{"compound": "orthorhombic Mn5CoN2", "space_group": "Cmmm", "system": "(010)-oriented surface, slab: large", "method": "RPBE", "adsorption energy of H by RPBE [eV]": -0.04, "adsorption energy of N by RPBE [eV]": -0.57, "adsorption energy of H less that of N by RPBE [eV]": 0.52}
{"compound": "PdNb9S16", "space_group": "P-3m1", "system": "(0001) surface, slab: large", "method": "RPBE", "adsorption energy of H by RPBE [eV]": 0.27, "adsorption energy of OH by RPBE [eV]": 0.83, "adsorption energy of H less that of OH by RPBE [eV]": -0.56}
{"compound": "triclinic CsHg", "space_group": "P-1", "system": "(100)-oriented surface", "method": "RPBE", "remark": "relaxed again to an a axis 12% longer than its try's", "adsorption energy of H by RPBE [eV]": 0.41, "adsorption energy of OH by RPBE [eV]": -0.78, "adsorption energy of H less that of OH by RPBE [eV]": 1.19}
{"compound": "orthorhombic Sr3Nb2O7", "space_group": "Cmcm", "system": "(100)-oriented surface, slab: large", "method": "RPBE", "adsorption energy of H by RPBE [eV]": -0.33}
{"compound": "trigonal PdPt2Ag12Au21", "space_group": "P-3m1", "system": "(0001)-oriented surface", "method": "RPBE", "adsorption energy of H by RPBE [eV]": 0.15}
{"compound": "hexagonal InHf2GeTe2", "space_group": "P6_3/mmc", "system": "(0001)-oriented surface", "method": "RPBE", "adsorption energy of H by RPBE [eV]": 0.38}
{"compound": "tetragonal CaNiAs", "space_group": "I4_1md", "system": "(112)-oriented surface", "method": "RPBE", "adsorption energy of H by RPBE [eV]": -0.48}
{"compound": "tetragonal Pt2ZnGa", "space_group": "P4/mmm", "system": "(111)-oriented surface, slab: large", "method": "RPBE", "adsorption energy of H by RPBE [eV]": -0.15, "adsorption energy of S by RPBE [eV]": -0.82, "adsorption energy of H less that of S by RPBE [eV]": 0.67}
{"compound": "trigonal ScHf2Ti6N9", "space_group": "P-31m", "system": "(11-22)-oriented surface, slab: large", "method": "RPBE", "adsorption energy of H by RPBE [eV]": -0.24}
{"compound": "cubic Li2RhBi", "space_group": "F-43m", "system": "(110)-oriented surface", "method": "RPBE", "adsorption energy of H by RPBE [eV]": -0.37, "adsorption energy of OH by RPBE [eV]": -1.16, "adsorption energy of H less that of OH by RPBE [eV]": 0.79}
{"compound": "Rh2InGa", "space_group": "Fm-3m", "system": "(110) surface", "method": "RPBE", "adsorption energy of H by RPBE [eV]": -0.25}
{"compound": "tetragonal SrN2", "space_group": "I4/mmm", "system": "(110)-oriented surface", "method": "RPBE", "adsorption energy of H by RPBE [eV]": 0.43}